Computed values

formula & symmetry & case & functional & remark & result \\
\hline
MgZn2-type KPb$_2$ & - & r2SCAN structure & r²SCAN with spin–orbit coupling & - & areal ballistic conductance for transport normal to the (0001) plane 0.267 ×10¹⁵ S/m²; areal ballistic conductance for transport normal to the (10$\bar{1}$0) plane 0.255 ×10¹⁵ S/m²; areal ballistic conductance for transport normal to the (11$\bar{2}$0) plane 0.262 ×10¹⁵ S/m²; areal ballistic conductance for transport normal to the (10$\bar{1}$1) plane 0.277 ×10¹⁵ S/m² \\
CaPdAl & Pbcm & r2SCAN structure, axes c < a < b & r²SCAN with spin–orbit coupling & - & areal ballistic conductance for transport normal to the (111) plane 0.339 ×10¹⁵ S/m² \\
I & Immm, no. 71 & r2SCAN structure, axes a < b < c & r²SCAN & without dispersion, so weakly bound layers or chains may lie too far apart; the lattice has imaginary phonons at 295 K in one or more functionals & areal ballistic conductance for transport normal to the (001) plane 0.0268 ×10¹⁵ S/m²; areal ballistic conductance for transport normal to the (100) plane 0.722 ×10¹⁵ S/m²; areal ballistic conductance for transport normal to the (010) plane 0.311 ×10¹⁵ S/m²; areal ballistic conductance for transport normal to the (110) plane 0.635 ×10¹⁵ S/m²; areal ballistic conductance for transport normal to the (101) plane 0.674 ×10¹⁵ S/m²; areal ballistic conductance for transport normal to the (011) plane 0.279 ×10¹⁵ S/m² \\
β-WB & - & r2SCAN structure, axes c < a < b & LAK & - & areal ballistic conductance for transport normal to the (001) plane 1.23 ×10¹⁵ S/m²; areal ballistic conductance for transport normal to the (100) plane 0.914 ×10¹⁵ S/m²; areal ballistic conductance for transport normal to the (010) plane 0.977 ×10¹⁵ S/m²; areal ballistic conductance for transport normal to the (110) plane 0.934 ×10¹⁵ S/m²; areal ballistic conductance for transport normal to the (101) plane 1.05 ×10¹⁵ S/m²; areal ballistic conductance for transport normal to the (011) plane 1.19 ×10¹⁵ S/m² \\
C54 TiSi$_2$ & - & with a the shortest axis and c the longest & r²SCAN with spin–orbit coupling & not checked against measurements & areal ballistic conductance for transport normal to the (111) plane 0.640 ×10¹⁵ S/m²; orientation-averaged ballistic conductance per unit area 0.618 ×10¹⁵ S/m² \\
Heusler Cu$_2$TiIn & Fm$\bar{3}$m, no. 225 & r2SCAN structure & HSE06 & - & areal ballistic conductance for transport normal to the (001) plane 0.562 ×10¹⁵ S/m²; areal ballistic conductance for transport normal to the (110) plane 0.596 ×10¹⁵ S/m²; areal ballistic conductance for transport normal to the (111) plane 0.636 ×10¹⁵ S/m² \\
ZrIrSi & Pnma & r2SCAN structure, axes b < a < c & LAK & - & areal ballistic conductance for transport normal to the (001) plane 0.425 ×10¹⁵ S/m²; areal ballistic conductance for transport normal to the (100) plane 0.334 ×10¹⁵ S/m²; areal ballistic conductance for transport normal to the (010) plane 0.429 ×10¹⁵ S/m²; areal ballistic conductance for transport normal to the (110) plane 0.391 ×10¹⁵ S/m²; areal ballistic conductance for transport normal to the (101) plane 0.402 ×10¹⁵ S/m²; areal ballistic conductance for transport normal to the (011) plane 0.438 ×10¹⁵ S/m² \\
Rh$_2$P & Fm$\bar{3}$m, no. 225 & - & PBEsol & not checked against measurements & areal ballistic conductance for transport normal to the (001) plane 0.804 ×10¹⁵ S/m²; areal ballistic conductance for transport normal to the (110) plane 0.778 ×10¹⁵ S/m²; areal ballistic conductance for transport normal to the (111) plane 0.789 ×10¹⁵ S/m²; orientation-averaged ballistic conductance per unit area 0.787 ×10¹⁵ S/m² \\
CuS2 & Pnnm & r2SCAN structure, axes c < a < b & r²SCAN & - & areal ballistic conductance for transport normal to the (111) plane 0.617 ×10¹⁵ S/m² \\
Y$_2$CH$_2$ & P$\bar{3}$m1, no. 164 & r2SCAN structure & r²SCAN with spin–orbit coupling & - & areal ballistic conductance for transport normal to the (0001) plane 0.0616 ×10¹⁵ S/m²; areal ballistic conductance for transport normal to the (10$\bar{1}$0) plane 0.0491 ×10¹⁵ S/m²; areal ballistic conductance for transport normal to the (11$\bar{2}$0) plane 0.0489 ×10¹⁵ S/m²; areal ballistic conductance for transport normal to the (10$\bar{1}$1) plane 0.0503 ×10¹⁵ S/m² \\
La$_2$Ni$_2$In & P4/mbm, no. 127 & r2SCAN structure & r²SCAN & - & areal ballistic conductance for transport normal to the (001) plane 0.505 ×10¹⁵ S/m²; areal ballistic conductance for transport normal to the (100) plane 0.423 ×10¹⁵ S/m²; areal ballistic conductance for transport normal to the (110) plane 0.439 ×10¹⁵ S/m²; areal ballistic conductance for transport normal to the (101) plane 0.510 ×10¹⁵ S/m²; areal ballistic conductance for transport normal to the (111) plane 0.510 ×10¹⁵ S/m² \\
Sr$_3$Sn$_5$ & Cmcm, no. 63 & r2SCAN structure, axes b < a < c & r²SCAN & - & areal ballistic conductance for transport normal to the (001) plane 0.256 ×10¹⁵ S/m²; areal ballistic conductance for transport normal to the (100) plane 0.177 ×10¹⁵ S/m²; areal ballistic conductance for transport normal to the (010) plane 0.238 ×10¹⁵ S/m²; areal ballistic conductance for transport normal to the (110) plane 0.236 ×10¹⁵ S/m²; areal ballistic conductance for transport normal to the (101) plane 0.213 ×10¹⁵ S/m²; areal ballistic conductance for transport normal to the (011) plane 0.252 ×10¹⁵ S/m² \\